* CaGa2MgZn in I-4m2: r²SCAN lightness (L*) 82, CIELAB a* -8, b* 8, C* 12
* Pt2Si2Sm in P4/nmm: r²SCAN lightness (L*) 71, CIELAB a* 0.00, b* 7, C* 7
* PdRhScY in F-43m: r²SCAN lightness (L*) 73, CIELAB a* 4, b* 14, C* 15
* AlCuPdZr in P6_3mc: r²SCAN lightness (L*) 74, CIELAB a* -2, b* -4, C* 5
* Sc5HfIr6 in Immm: r²SCAN lightness (L*) 74, CIELAB a* 6, b* 19, C* 19
* BCoV in Cmcm: r²SCAN lightness (L*) 78, CIELAB a* 0.00, b* 0.00, C* 0.00
* Ba4MnO12Ta3 in Im-3m: r²SCAN+U lightness (L*) 39, CIELAB a* 1, b* -5, C* 5
* TiMo2Se2S4 in P3m1: r²SCAN+rVV10 lightness (L*) 67, CIELAB a* -2, b* -7, C* 7